DFT results

r2SCAN predicts that an interstitial N atom in Cu15 Ni1 in #187 has an E_bind (single N interstitial) of -1.26 eV, an effective volume of one added nitrogen atom of 9.3 Å^3 and a change in total magnetic moment of the cell on adding one N atom of 0.00 μ_B. r2SCAN gives an interstitial N atom in weberite-type La3TaO7 an E_bind (single N interstitial) of -3.35 eV, an effective volume of one added nitrogen atom of 11.7 Å^3 and a change in total magnetic moment of the cell on adding one N atom of 1 μ_B. r2SCAN predicts that an interstitial N atom in Cu1 Nb1 Ti1 in #129 has an E_bind (single N interstitial) of 2.81 eV, an effective volume of one added nitrogen atom of 6.8 Å^3 and a change in total magnetic moment of the cell on adding one N atom of 0.00 μ_B. r2SCAN gives interstitial N in MnCo10B3 in Fm-3m an E_bind (single N interstitial) of -0.91 eV, an effective volume of one added nitrogen atom of 4.7 Å^3 and a change in total magnetic moment of the cell on adding one N atom of -1.91 μ_B. r2SCAN predicts that an interstitial N atom in Ge3 Si1 Ti2 in #51 has an E_bind (single N interstitial) of -1.20 eV, an effective volume of one added nitrogen atom of 12.0 Å^3 and a change in total magnetic moment of the cell on adding one N atom of 0.00 μ_B. r2SCAN+rVV10 gives an interstitial N atom in Ta1 Te4 in #130 an E_bind (single N interstitial) of -1.14 eV, an effective volume of one added nitrogen atom of 3.6 Å^3 and a change in total magnetic moment of the cell on adding one N atom of 0.00 μ_B. r2SCAN predicts that an interstitial N atom in Cd5 Hg1 O6 in #12 has an E_bind (single N interstitial) of -3.40 eV, an effective volume of one added nitrogen atom of 19.6 Å^3 and a change in total magnetic moment of the cell on adding one N atom of 1.04 μ_B. r2SCAN predicts that interstitial N in MnFe6Co in R-3m has an E_bind (single N interstitial) of 0.46 eV, an effective volume of one added nitrogen atom of 3.4 Å^3 and a change in total magnetic moment of the cell on adding one N atom of -1.65 μ_B. r2SCAN gives an interstitial N atom in Ni1 P1 Ti1 in #62 an E_bind (single N interstitial) of -1.51 eV, an effective volume of one added nitrogen atom of 9.4 Å^3 and a change in total magnetic moment of the cell on adding one N atom of 0.00 μ_B. r2SCAN gives interstitial N in Hf5Al3N in P63/mcm an E_bind (single N interstitial) of 2.05 eV, an effective volume of one added nitrogen atom of 3.3 Å^3 and a change in total magnetic moment of the cell on adding one N atom of 0.00 μ_B. r2SCAN predicts that interstitial N in Fe5AlSi4 in P4/mmm has an E_bind (single N interstitial) of -1.01 eV, an effective volume of one added nitrogen atom of 7.8 Å^3 and a change in total magnetic moment of the cell on adding one N atom of 0.00 μ_B. r2SCAN predicts that interstitial N in HfAs2 in Pnma has an E_bind (single N interstitial) of -1.50 eV, an effective volume of one added nitrogen atom of 14.2 Å^3 and a change in total magnetic moment of the cell on adding one N atom of 0.00 μ_B.